Simulation summary

We ran r²SCAN+rVV10 on near-interface regular In–O bond, a-HfO2 on a-In3GaZn2O8 (2.3 Å into the amorphous In3GaZn2O8 from interface 1, total charge 0, reaction: among the atoms of In-O + HF, a step that breaks O-H and forms O-H) (remark: one path at one site in one model; not checked against measurements) and found that its reaction energy ΔE_r (E_FS − E_IS) is 0.40 eV. When an unsaturated bond on a Si atom bonded to three N atoms, close to the interface of Si3N4 on the polar faces of GaN (5.1 Å into the amorphous Si3N4 from interface 2, the N face, (000-1), of GaN against Si3N4, total charge 0, reaction: among the atoms of Si-H + NH3, a step that breaks Si-H, Si-H and N-H and forms Si-H, Si-H and H-N) is calculated with RPBE (remark: one path at one site in one model; not checked against measurements), the reaction energy ΔE_r (E_FS − E_IS) is 0.00 eV. When a Si dangling bond (backed by three Si, a model of the Pb1 centre) near the interface of (001) silicon with a SiO2 overlayer (0.6 Å into the Si from interface 2, total charge 0, reaction: Si-H + NH3 → Si-NH2 + H2) is calculated with r²SCAN+rVV10 (remark: one path at one site in one model; an end point may not be fully relaxed; the path dips below its start; not checked against measurements), the reaction energy ΔE_r (E_FS − E_IS) is -0.71 eV. We ran HSE06 on an O vacancy near the interface of HfO2/SiO2 on Si(001) (0.3 Å into the Si from interface 1, the upper (001) face of Si against SiO2, total charge 0, reaction: among the atoms of Si-Si + HCl, a step that breaks Si-Si, Hf-Cl and O-H and forms Si-H, Si-Cl and Si-H) (remark: one path at one site in one model; an end point may not be fully relaxed; the path dips below its end; not checked against measurements) and found that its reaction energy ΔE_r (E_FS − E_IS) is 1.12 eV. When an O vacancy near the interface of a-Al2O3 on In2O3(001) in the bixbyite (Ia-3) structure (1.1 Å into the amorphous Al2O3 from interface 2, total charge 0, reaction: the O vacancy + H2 → 2 H on its cations) is calculated with HSE06 (remark: one path at one site in one model; an end point may not be fully relaxed; may include a change elsewhere in the stack; not checked against measurements), the reaction energy ΔE_r (E_FS − E_IS) is -1.30 eV. We ran HISS on near-interface regular In–O bond, a-HfO2 on a-In2O3 (0.5 Å into the amorphous In2O3 from interface 1, total charge 0, reaction: among the atoms of In-O + H2, a step that breaks In-O, In-O, In-O, In-O, In-O, In-O and H-H and forms In-O, In-O, In-O, In-H, In-H, In-O, In-O, In-O and O-H) (remark: one path at one site in one model; may include a change elsewhere in the stack; not checked against measurements) and found that its reaction energy ΔE_r (E_FS − E_IS) is -0.94 eV. We ran HISS on a Ge dangling bond (backed by three Ge) near the interface of Al2O3 on Ge(001) (0.7 Å into the Ge from interface 1, the upper (001) face of Ge against Al2O3, total charge +1, reaction: Ge-H + H on an anion → bare Ge + H2) (remark: one path at one site in one model; the atom ends bonded to another, not bare; an end point may not be fully relaxed; the reactants have a lower arrangement; not checked against measurements) and found that its reaction energy ΔE_r (E_FS − E_IS) is 1.02 eV. When a Si dangling bond backed by two C and one N near the nitrided SiO2/4H-SiC(11-20) interface (0.6 Å into the 4H-SiC from interface 1, total charge 0, reaction: Si-H + NH3 → Si-NH2 + H2) is calculated with r²SCAN+rVV10 (remark: one path at one site in one model; not checked against measurements), the reaction energy ΔE_r (E_FS − E_IS) is -0.72 eV. We ran LC-ωPBE on a silicon dangling bond back-bonded to three oxygen atoms near the interface of SiO2 with Si0.75Ge0.25(110) coherently strained to Si (4.3 Å into the amorphous SiO2 from interface 2, total charge 0, reaction: Si• + H2 → Si-H + H) (remark: one path at one site in one model; the reactants have a lower arrangement; the products have a lower arrangement; the same calculation in HSE06 missed its lab check) and found that its reaction energy ΔE_r (E_FS − E_IS) is 0.10 eV. We ran r2SCAN on a non-defective In–O linkage near the a-SiO2/a-InGaZnO4 heterointerface (model 2) (0.4 Å into the amorphous SiO2 from interface 1, total charge 0, reaction: among the atoms of In-O + HCl, a step that breaks In-O, In-O and In-O and forms In-O, In-O, In-Cl and Zn-O) (remark: one path at one site in one model; an end point may not be fully relaxed; may include a change elsewhere in the stack; not checked against measurements) and found that its reaction energy ΔE_r (E_FS − E_IS) is 0.03 eV. When a Si dangling bond (backed by two N and one O) near the interface of Si2N2O on Si(001) (3.5 Å into the amorphous Si2N2O from interface 1, total charge +1, reaction: among the atoms of Si-H + H on an anion, a step that breaks O-H and forms H-H) is calculated with HISS (remark: one path at one site in one model; the H2 is bound to the site; the end is hardly a minimum; not checked against measurements), the reaction energy ΔE_r (E_FS − E_IS) is 0.75 eV. We ran RPBE on near-interface regular Zn–O bond, a-HfO2 on a-InGaZn4O7 (1.9 Å into the amorphous InGaZn4O7 from interface 2, total charge 0, reaction: among the atoms of Zn-O + HF, a step that breaks Zn-O, Zn-F, O-Hf, Hf-O and O-H and forms Zn-F, O-Hf, O-H and Hf-O) (remark: one path at one site in one model; may include a change elsewhere in the stack; an end point may not be fully relaxed; not checked against measurements) and found that its reaction energy ΔE_r (E_FS − E_IS) is 0.38 eV. When a three-Ga-backed N dangling-bond trap near the Al2O3-on-Al0.25Ga0.75N(0001) interface (1.0 Å into the Al0.25Ga0.75N from interface 2, the N face, (000-1), of Al0.25Ga0.75N against Al2O3, total charge 0, reaction: N• + H2 → N-H + H) is calculated with r2SCAN (remark: one path at one site in one model; the start was held apart, and is no minimum; not checked against measurements), the reaction energy ΔE_r (E_FS − E_IS) is -0.51 eV. When a Ge dangling bond (backed by three Ge) near the interface of GeO2 on Ge(001) (0.9 Å into the Ge from interface 1, total charge +1, reaction: Ge-H + H on an anion → bare Ge + H2) is calculated with HSE06 (remark: one path at one site in one model; not checked against measurements), the reaction energy ΔE_r (E_FS − E_IS) is 1.36 eV. We ran HSE06 on a dangling bond on an N atom bonded to three Ga, near SiO2/polar-GaN interfaces (0.9 Å into the GaN from interface 2, the N face, (000-1), of GaN against SiO2, total charge 0, reaction: N• + H2 → N-H + H) (remark: one path at one site in one model; not checked against measurements) and found that its reaction energy ΔE_r (E_FS − E_IS) is -0.46 eV. We ran HSE06 on near-interface O vacancy in Si4O5N2/Si(001) (0.8 Å into the amorphous Si4O5N2 from interface 1, total charge 0, reaction: among the atoms of Si-Si + H2, a step that breaks H-H and forms Si-H and Si-H) (remark: one path at one site in one model; not checked against measurements) and found that its reaction energy ΔE_r (E_FS − E_IS) is -2.21 eV. When a regular O atom near the interface of amorphous Al2O3 on amorphous InGaZn4O7 (1.0 Å into the amorphous InGaZn4O7 from interface 1, total charge +1, reaction: among the atoms of O-H, a step that breaks Zn-O and O-H and forms In-O and O-H) is calculated with HISS (remark: one path at one site in one model; not checked against measurements), the reaction energy ΔE_r (E_FS − E_IS) is 0.78 eV. We ran HISS on an N(Si)2(Al) dangling-bond defect near the interfaces of Si3N4 with the polar faces of Al0.25Ga0.75N (1.2 Å into the amorphous Si3N4 from interface 1, the metal face, (0001), of Al0.25Ga0.75N against Si3N4, total charge 0, reaction: N-H + H′2 → N-H′ + HH′) (remark: one path at one site in one model; an end point may not be fully relaxed; the path dips below its end; not checked against measurements) and found that its reaction energy ΔE_r (E_FS − E_IS) is 0.00 eV. When an O vacancy near the monoclinic-HfO2(001)/amorphous-SiO2 interface (2.2 Å into the amorphous SiO2 from interface 1, total charge 0, reaction: among the atoms of Si-Si + HF, a step that breaks Hf-F, O-Si, Si-F, Si-O and Si-H and forms Si-H and Si-F) is calculated with RPBE (remark: one path at one site in one model; not checked against measurements), the reaction energy ΔE_r (E_FS − E_IS) is 1.26 eV. We ran HSE06 on an N dangling bond (backed by two Si) near the interface of Si3N4 on Si(001) (0.0 Å into the Si from interface 2, total charge +1, reaction: among the atoms of N-H + H in a bond of the channel, a step that breaks Si-H and Si-H and forms Si-Si and N-H) (remark: one path at one site in one model; the reactants have a lower arrangement; this method missed its lab check) and found that its reaction energy ΔE_r (E_FS − E_IS) is -1.78 eV. When a near-interface Si dangling-bond defect (two Ge neighbors, one O neighbor) in HfO2/SiO2/strained Si0.75Ge0.25(001) (lattice-matched in plane to Si) (0.4 Å into the Si0.75Ge0.25 from interface 4, the lower (001) face of Si0.75Ge0.25 against SiO2, total charge 0, reaction: Si-H + NH3 → Si-NH2 + H2) is calculated with HSE06 (remark: one path at one site in one model; the molecule starts bonded to another atom; the products have a lower arrangement; not checked against measurements), the reaction energy ΔE_r (E_FS − E_IS) is 1.40 eV. When an In dangling-bond defect (two In–P back bonds, one In–O) in the interfacial region of HfO2 on In-terminated InP(001) (0.9 Å into the InP from interface 2, the lower cation-terminated (001) face of InP against HfO2, total charge +1, reaction: In-H + H in a bond of the channel → bare In + H2) is calculated with r2SCAN (remark: one path at one site in one model; the bonds that change differ from those named; the reactants have a lower arrangement; the products have a lower arrangement; not checked against measurements), the reaction energy ΔE_r (E_FS − E_IS) is -0.79 eV. We ran r2SCAN on a regular Al-O bond near the interface of Al2O3 on GaN(0001) (1.6 Å into the amorphous Al2O3 from interface 1, the Ga face, (0001), of GaN against Al2O3, total charge 0, reaction: among the atoms of Al-O + HF, a step that breaks O-Al, Al-O and O-Al and forms Ga-O, O-Al, O-Al, O-Al, Al-O and Al-F) (remark: one path at one site in one model; not checked against measurements) and found that its reaction energy ΔE_r (E_FS − E_IS) is -0.22 eV. When O vacancy in the vicinity of the a-In3GaZn2O8/a-Al2O3 interface (0.6 Å into the amorphous In3GaZn2O8 from interface 2, total charge 0, reaction: the O vacancy + H2 → 2 H on its cations) is calculated with r2SCAN (remark: one path at one site in one model; the products have a lower arrangement; not checked against measurements), the reaction energy ΔE_r (E_FS − E_IS) is -0.46 eV.